1. Cs4Te3S3 (P21/m), (101) surface: r²SCAN+rVV10 surface energy γ 0.24 J m-2
2. Ca3Mg5Zn10(1 1 -2) surface (Cc, #9): r²SCAN surface energy γ 0.92 J m-2
3. nitryl fluoride(0 0 1) surface (Cmcm, #63): r²SCAN+rVV10 surface energy γ 0.12 J m-2
4. Na4Pd2O(1 0 3) surface (I4/mmm, #139): r²SCAN surface energy γ 0.50 J m-2
5. CsPbBi(1 0 0) surface (C2221, #20): r²SCAN surface energy γ 0.17 J m-2
6. PdAg (P63/mmc), (0001) surface: r²SCAN surface energy γ 1.26 J m-2
7. tetrapalladium sulfide(1 0 2) surface (P-421c, #114): r²SCAN surface energy γ 1.21 J m-2
8. (BF3)(SOF2)(CF4)2 (P1), (1-11) surface: r²SCAN+D4 surface energy γ 0.06 J m-2
9. TlSn2Br5(0 0 1) surface (Pna21, #33), different surface termination: r²SCAN+rVV10 surface energy γ 0.24 J m-2
10. Zr2OsPtSb2(1 1 1) surface (I-42d, #122): r²SCAN (remark: may be polar) surface energy γ 1.79 J m-2
11. Cu3Ga(30-31) surface (P63/mmc, #194): r²SCAN surface energy γ 1.39 J m-2
12. Ga3OCl5 (P-1), (1-11) surface: r²SCAN+rVV10 surface energy γ 0.14 J m-2
13. TlBa2NbO6 (Fm-3m), (311) surface: r²SCAN surface energy γ 1.02 J m-2
14. Mg5ZnGa2(3 2 1) surface (I4/mcm, #140): r²SCAN surface energy γ 0.76 J m-2
15. Tl5SrTiNbSe8(1 0 -1) surface (P21, #4): r²SCAN+rVV10 surface energy γ 0.27 J m-2
16. TiAl3-type TaPd3(1 1 4) surface: r²SCAN surface energy γ 2.28 J m-2
17. Al4GeAs3 (P-43m), (100) surface: r²SCAN surface energy γ 0.81 J m-2
18. Ag2AuGe5P6 (I-42m), (111) surface: r²SCAN+rVV10 (remark: may be polar) surface energy γ 1.05 J m-2
19. HfZrN (Cmmm), (100) surface: r²SCAN surface energy γ 2.26 J m-2
20. Ag5InSn (C2/c), (021) surface: r²SCAN surface energy γ 0.78 J m-2
21. Al3AsSe3(02-21) surface (R3m, #160): r²SCAN+rVV10 surface energy γ 0.74 J m-2
22. Mg2In(11-20) surface (P-62m, #189): r²SCAN surface energy γ 0.73 J m-2
23. (C2H6)(CH4)(HCl)2(PBrF2) (P1, #1), (-1 1 1) slab: r²SCAN+rVV10 (remark: perhaps lowered by a distortion) surface energy γ 0.10 J m-2
24. ScHfCu2(1 1 0) surface (Fm-3m, #225): r²SCAN surface energy γ 1.59 J m-2
25. W3N (R-3c), (11-20) surface: r²SCAN surface energy γ 2.72 J m-2
26. CuAl2Si2As5(1 1 1) surface (C2, #5): r²SCAN (remark: may be polar) surface energy γ 0.86 J m-2
27. NaZnP(0 0 1) surface (P4/nmm, #129): r²SCAN surface energy γ 0.30 J m-2
28. KGa3SnP4(11-20) surface (P3m1, #156): r²SCAN+rVV10 surface energy γ 0.98 J m-2
29. ScWB4(0 4 1) surface (Pbam, #55): r²SCAN surface energy γ 2.38 J m-2
30. potassium dithioferrate(1 0 2) surface (Pbca, #61): r²SCAN (remark: may be polar) surface energy γ 0.52 J m-2
31. LiNbO3-type FeInO3(11-20) surface: r²SCAN+U surface energy γ 1.44 J m-2
32. SnAs2(1 0 0) surface (Pbam, #55): r²SCAN surface energy γ 0.06 J m-2